Calculated properties

* O-adsorbed Au(111) (θ = 27.5 O/nm², initially adsorbate-free surface), removal of one surface atom as Au(g), simulation cell with a 0.87 nm² cross-section parallel to the surface: rev-vdW-DF2//r2SCAN+rVV10 (remark: not checked against measurements; a rebuilt layer, which a real surface needn't reach; an upper bound) ΔE_removal at the most favorable site found, with any ligands drawn from the surface 4.03 eV
* Ge(100)-(2×1), with one H on each dimer atom, after replacing 1.6 H per nm² by Br, removal of one surface atom as GeBr(g), 1.28 nm² cell: RPBE//r2SCAN+rVV10 (remark: not checked against measurements; an upper bound) ΔE_removal at the most favorable site found, with any ligands drawn from the surface 3.81 eV
* initially clean anatase TiO2(001) after adsorption of 5.5 HBr/nm², removal of one surface atom as TiBr4(g), simulation cell with a 1.28 nm² cross-section parallel to the surface: rev-vdW-DF2//r2SCAN+rVV10 (remark: not checked against measurements; a rebuilt layer, which a real surface needn't reach; an upper bound; the starting surface has a lower form) ΔE_removal at the most favorable site found, with any ligands drawn from the surface 2.72 eV
* mixed Br/F-terminated Si(100)-(2×1), made from the one-Br-per-dimer-atom surface by replacing 0.8 Br per nm² with F, removal of one surface atom as SiF(g), simulation cell with a 1.18 nm² cross-section parallel to the surface: HSE06//r2SCAN+rVV10 (remark: not checked against measurements; an upper bound) ΔE_removal at the most favorable site found, with any ligands drawn from the surface 6.01 eV
* GaN(0001) with 1.9 × 10¹⁴ HCl/cm² adsorbed on an initial termination of 75% Ga–NH2 and 25% Ga–NH3, removal of one surface atom as NH3(g), simulation cell with a 1.05 nm² cross-section parallel to the surface: r2SCAN+rVV10 (remark: not checked against measurements; a rebuilt layer, which a real surface needn't reach; an upper bound; the polar slab has an unscreened field) ΔE_removal at the most favorable site found, with any ligands drawn from the surface 0.50 eV
* initially bare ZrN(100), after adsorbing 4.8 Cl per nm², removal of one surface atom as ZrCl(g), 0.84 nm² cell: r2SCAN+rVV10 (remark: not checked against measurements; an upper bound) ΔE_removal at the most favorable site found, with any ligands drawn from the surface 8.25 eV